With r²SCAN on HSE06 geometries, we obtain for the (H<sub>i</sub> + N<sub>i</sub>) complex in 4H-SiC (P6<sub>3</sub>mc) (4H polytype, charge +1, spin 1/2, about Cs symmetry, nucleus: C with 4 Si at 1.84 to 1.91 Å, 2.7 Å from the atom with the most spin, mean of 2 alike) (remark: in a test radical the isotropic part was over 25% off the all-electron value) an isotropic ¹³C hyperfine coupling constant of 16.6 MHz and a dipolar part of the ¹³C hyperfine interaction, (A∥ − A<sub>iso</sub>)/2 of 3.44 MHz.